{"formula": "amorphous Si3N4 bearing 4.3 NH2 and 4.3 NH nm⁻² compared with amorphous SiO2 bearing 4.1 OH nm⁻²", "case": "initial uptake of (cyclopentadienyl)tris(dimethylamido)hafnium with no inhibitor, precursor at 10 Pa", "xc": "transition-state theory on optB88-vdW//r²SCAN+rVV10 (no better than guessing on published processes)", "remark": "r2SCAN+rVV10 missed its lab check on sticking probabilities; first steps on ideal surfaces, not a film's selectivity; one patch of a glass that a learned potential made; the slab has a lower form; this approach missed its lab check on selectivity; uptake on Si3N4 may be too low", "log10 of the uptake rate ratio of Si3N4 to SiO2 at 150 °C": -1.1, "log10 of the uptake rate ratio of Si3N4 to SiO2 at 250 °C": -2.4, "log10 of the uptake rate ratio of Si3N4 to SiO2 at 350 °C": -3.3}